Hf$_{4}$Zr$_{2}$CN$_{5}$ [C2/m] by PBEsol → ΔH$_{f}$ -1.8 eV atom⁻¹
Cs$_{4}$NiO$_{4}$ [C2/m] by r2SCAN → largest on-site spin moment 0.966 μB
BaCuSi [P-6m2], (11-20) surface, 8.2 Å film by PBEsol → WF 3.0 eV
Fe$_{2}$Pd$_{5}$Au [Pbam] by r2SCAN+rVV10 → density of states N(E) averaged over approximately E$_{F}$ ± 0.4 eV 0.714 states/eV per atom, spin polarisation in the vicinity of the Fermi level -56.68 %, largest on-site spin moment 3.597 μB